Simulation summary

Formula  Space group  Method  Direction-averaged hole mass m_h (harmonic mean) [m0]
tetragonal AlO3Sb  P4mm, #99  rev-vdW-DF2  0.449